Task: estimate the r²SCAN result for a neutral missing scandium atom (v(Sc)) (next to 2 C and 4 N) in Sc5CN4 (space group I4/m) (30 atoms per supercell, pure elements as reference).
Answer: formation energy E_f 9.25 eV

Q: What does r²SCAN give for Ca2Pd2Ga (space group C2/c)?
A: The density of states within about 0.2 eV of the Fermi energy is 0.302 states/eV per atom.

Task: estimate the r²SCAN result for CaPtCuGa2 (space group I-4m2).
Answer: lattice parameter a 4.179 Å, c-axis lattice parameter 10.41 Å, crystal density 8.001 g/cm^3, mean distance to the closest neighbouring atom 2.624 Å and shortest interatomic contact 2.475 Å

Task: estimate the r²SCAN result for the (100) facet of Pb4SnSSe4 (space group I4/m) (t_film = 14.3 Å).
Answer: mean distance to the closest neighbouring atom 2.852 Å, film thickness measured between the outermost atomic centers 13.41 Å and shortest interatomic contact 2.734 Å

Q: What does HSE06 give for Fe3CoPt4 (space group P4/mmm)?
A: The theoretical band gap Eg is 0.00 eV.

Q: What does PBEsol give for the (10-10) facet of ScTi3In3 (space group P63/m) (t_film = 14.2 Å)?
A: The density of states within about 0.2 eV of the Fermi energy is 1.210 states/eV per atom.

Task: estimate the rigid-ion Morse (force field) result for the (010) facet of Sr2ZrO4 (space group Pbam) (t_film = 10.2 Å).
Answer: surface energy per unit area 1.30 J/m2

Task: estimate the vdW-DF2 result for barium substituting for potassium (Ba(K)) in RbKZnGe (space group Amm2) (site fraction 1/8) (remark: doubtful).
Answer: net μ_spin per cell 0.000 μ_B and maximum site-projected spin moment 0.000 μ_B

Q: What does PBEsol give for Mo substituting for V in VSe (space group Cmcm) (1 in 16)?
A: The net μ_spin per cell is 1 μ_B and the maximum site-projected spin moment is 2.003 μ_B.

Q: What does BLYP give for a neutral Pd vacancy in Na2PdO3 (space group C2/m) (36-atom cell)?
A: The net μ_spin per cell is 4 μ_B and the maximum site-projected spin moment is 0.499 μ_B.

Q: What does LDA give for sulfur substituting for iodine (S(I)) (site 3 of 6) in rhenium triiodide (space group P21/m) (site fraction 1/18) (remark: doubtful: it includes the strain energy of another functional's geometry)?
A: The energy of substitution is 0.73 eV.

Q: What does PBEsol give for arsenic substituting for silicon (As(Si)) in Mn2AlSi (space group P4/mmm) (site fraction 1/8)?
A: The energy of substitution is 1.01 eV.

Task: estimate the PBEsol result for lead substituting for antimony (Pb(Sb)) in Zr3Ti3GaSb2 (space group P-62m) (site fraction 1/6).
Answer: energy of substitution 1.47 eV

Task: estimate the PET-OMAD-S (machine-learned potential) result for aluminum substituting for indium (Al(In)) in Cu3In (space group C2/m) (site fraction 1/8).
Answer: energy of substitution -0.76 eV

Q: What does rVV10 give for CuF3 (space group C2/m)?
A: The average volume per atom is 12.5 Å3/atom.

Q: What does r2SCAN+rVV10 give for the (0001) facet of Co3PtNi3 (space group P63/m) (t_film = 4.1 Å)?
A: The magnetic moment per atom is 1.24 μB per atom.

Q: What does BLYP give for ZrPd9Au2 (space group P4/mmm)?
A: The density of states within about 0.4 eV of the Fermi energy is 0.867 states/eV per atom.

Q: What does r2SCAN+D3(BJ)-ATM give for the (11-20) facet of calcium hafnate (space group R-3) (t_film = 11.0 Å)?
A: The ionization potential (IP) is 6.36 eV.

Task: estimate the PET-MAD-S 1.6 (machine-learned potential) result for lithium substituting for platinum (Li(Pt)) in Pt2B (space group P63/mmc) (site fraction 1/16).
Answer: energy of substitution -0.75 eV

Q: What does PET-MAD-S 1.6 (machine-learned potential) give for cesium lead iodide dibromide (space group Pmn21)?
A: The average volume per atom is 41.2 Å3/atom.

Task: estimate the r²SCAN result for ZnTiO3 (space group Cmc21).
Answer: average volume per atom 10.5 Å3/atom

Task: estimate the HSE06 result for a neutral cobalt-on-silicon antisite defect (Co(Si)) (6-fold site) in Hf3Co4Si4 (space group Immm) (33 atoms per supercell, pure elements as reference) (remark: doubtful: it includes the strain energy of another functional's geometry).
Answer: formation energy E_f 4.11 eV

Q: What does HSE06 give for Pb3SSeTe (space group P21/m)?
A: The ΔHf is -0.49 eV/atom.

Q: What does PBEsol give for K3ScH2F4 (space group C2/m) (remark: doubtful)?
A: The CBM effective mass is 6.56 m_0.